MgWO4 (C2/m, monoclinic) by r2SCAN+U (remark: without LO-TO splitting) → highest zone-center phonon frequency 1019 cm⁻¹ [experimental value: MgWO4 (wolframite, P2/c): highest zone-centre phonon 916.8 cm⁻¹ (highest Raman-active mode (Ag); infrared modes not listed, Raman spectroscopy)]
TiTc2Si (Fm-3m), (221) surface by DFT (r2SCAN) → work function 4.26 eV
LiAg11Au4 (I4/mmm) by DFT (r2SCAN) → volume 17.1 Å³ per atom
cubic NiO, temperature: 300, mass of: O, mass: 4.0 by Boltzmann equation in r2SCAN+U, with O's mass set to 4 → mean width of the phonons, as a share of their frequency, at 300 K by the Boltzmann equation in r2SCAN+U, with one element's mass changed 1.20 %, share of the lattice thermal conductivity that is tunnelling between modes at 300 K by the Boltzmann equation in r2SCAN+U, with one element's mass changed 0.00 %, share of the heat-carrying phonons' scattering that is by four-phonon collisions at 300 K by the Boltzmann equation in r2SCAN+U, with one element's mass changed 9.0 %, free path beyond which half of the heat is carried at 300 K by the Boltzmann equation in r2SCAN+U, with one element's mass changed 173.2 nm